Simulation summary

Q: What does r²SCAN+rVV10 give for TlFeSe$_2$ in C2/m, #12?
A: The minimum iron–selenium bond distance d$_{min}$ is 2.35 Å and the minimum thallium–selenium bond distance d$_{min}$ is 3.20 Å.

Q: What does r²SCAN+rVV10 give for K3Tl2InI6 in C2/m?
A: The minimum indium–iodine bond distance d$_{min}$ is 3.49 Å, the minimum potassium–iodine bond distance d$_{min}$ is 3.49 Å and the minimum thallium–iodine bond distance d$_{min}$ is 3.50 Å.

Task: estimate the r²SCAN+rVV10 result for C$_6$H$_7$ClO$_4$S in P2$_1$2$_1$2$_1$, #19.
Answer: minimum carbon–hydrogen bond distance d$_{min}$ 1.09 Å, shortest C–C bond length 1.33 Å, minimum oxygen–sulfur bond distance d$_{min}$ 1.43 Å, minimum carbon–oxygen bond distance d$_{min}$ 1.47 Å and minimum carbon–chlorine bond distance d$_{min}$ 1.74 Å

Task: estimate the r²SCAN+rVV10 result for Au$_2$SCl$_2$ in P$\bar{1}$, #2.
Answer: minimum gold–sulfur bond distance d$_{min}$ 2.32 Å and minimum gold–chlorine bond distance d$_{min}$ 2.35 Å

Task: estimate the DFT-r2SCAN result for NpHfN$_2$Te in P2$_1$/m, #11.
Answer: minimum hafnium–nitrogen bond distance d$_{min}$ 2.08 Å, minimum neptunium–nitrogen bond distance d$_{min}$ 2.23 Å and minimum hafnium–tellurium bond distance d$_{min}$ 2.99 Å

Q: What does DFT-r2SCAN give for VMoMn$_4$ in C2, #5?
A: The shortest Mn–Mn bond length is 2.34 Å, the minimum vanadium–manganese bond distance d$_{min}$ is 2.72 Å and the minimum molybdenum–manganese bond distance d$_{min}$ is 2.78 Å.

Task: estimate the DFT-r2SCAN result for RbSc(SeO$_3$)(SeO$_4$) in R$\bar{3}$m, #166.
Answer: minimum selenium–oxygen bond distance d$_{min}$ 1.61 Å, minimum scandium–oxygen bond distance d$_{min}$ 2.05 Å and minimum rubidium–oxygen bond distance d$_{min}$ 3.11 Å

Task: estimate the DFT-r2SCAN result for Cr2Ni3Pt3 in Pmmm.
Answer: minimum nickel–platinum bond distance d$_{min}$ 2.59 Å, minimum chromium–nickel bond distance d$_{min}$ 2.60 Å and minimum chromium–platinum bond distance d$_{min}$ 2.61 Å

Q: What does DFT-r2SCAN give for Sc$_2$ZnGe$_2$ in P4/mbm, #127?
A: The shortest Ge–Ge bond length is 2.45 Å, the minimum zinc–germanium bond distance d$_{min}$ is 2.64 Å and the minimum scandium–germanium bond distance d$_{min}$ is 2.73 Å.

Q: What does r²SCAN+rVV10 give for C$_8$H$_3$F$_2$NO in P2$_1$2$_1$2$_1$, #19?
A: The minimum carbon–hydrogen bond distance d$_{min}$ is 1.08 Å, the minimum carbon–nitrogen bond distance d$_{min}$ is 1.16 Å, the minimum carbon–oxygen bond distance d$_{min}$ is 1.22 Å, the minimum carbon–fluorine bond distance d$_{min}$ is 1.33 Å and the shortest C–C bond length is 1.38 Å.

Task: estimate the DFT-r2SCAN result for LaPtAl2Si in I4mm.
Answer: minimum platinum–silicon bond distance d$_{min}$ 2.41 Å, minimum platinum–aluminum bond distance d$_{min}$ 2.47 Å and minimum lanthanum–silicon bond distance d$_{min}$ 3.14 Å

Task: estimate the r²SCAN+rVV10 result for KPaS$_2$ in R$\bar{3}$m, #166.
Answer: minimum protactinium–sulfur bond distance d$_{min}$ 2.80 Å and minimum potassium–sulfur bond distance d$_{min}$ 3.14 Å

Task: estimate the r²SCAN+rVV10 result for La$_2$PtTe in R$\bar{3}$m, #166.
Answer: minimum lanthanum–platinum bond distance d$_{min}$ 2.98 Å and minimum lanthanum–tellurium bond distance d$_{min}$ 3.32 Å

Q: What does DFT-r2SCAN give for Cu2ZnGaS4 in I-42m?
A: The minimum copper–sulfur bond distance d$_{min}$ is 2.28 Å, the minimum gallium–sulfur bond distance d$_{min}$ is 2.29 Å and the minimum zinc–sulfur bond distance d$_{min}$ is 2.33 Å.

Task: estimate the r²SCAN+rVV10 result for La$_4$GeSb$_2$Te in P2/m, #10.
Answer: minimum lanthanum–germanium bond distance d$_{min}$ 3.13 Å, minimum lanthanum–antimony bond distance d$_{min}$ 3.19 Å and minimum lanthanum–tellurium bond distance d$_{min}$ 3.25 Å

Q: What does DFT-r2SCAN give for Rb2CeTeO6 in Fm-3m?
A: The minimum tellurium–oxygen bond distance d$_{min}$ is 1.95 Å, the minimum cerium–oxygen bond distance d$_{min}$ is 2.26 Å and the minimum rubidium–oxygen bond distance d$_{min}$ is 2.98 Å.